First-principles data

At the rev-vdW-DF2 level, KLaO2 [P63/mmc] shows a calculated band gap of 3.75 eV.